Calculated properties

## La5AgAl4 in P4/mmm
r2SCAN meta-GGA results
unscreened Drude plasma energy: 2.60 eV
lowest principal unscreened plasma frequency: 2.00 eV
lowest plasmon energy: 11.74 eV
LSPR quality factor −ε′/ε″ (λ = 633 nm): 0.29
solar absorptivity of the opaque material: 38 %
luminous transmittance of a 10 nm thick film: 21 %

## barium strontium telluride BaSr₅Te₆ in C2/m
r2SCAN+rVV10 results
elastic stiffness C44: 30.5 GPa
elastic stiffness C55: 30.6 GPa
elastic stiffness C66: 22.8 GPa
elastic stiffness C15: -10.9 GPa
elastic stiffness C25: 10.8 GPa
elastic stiffness C35: 0.0 GPa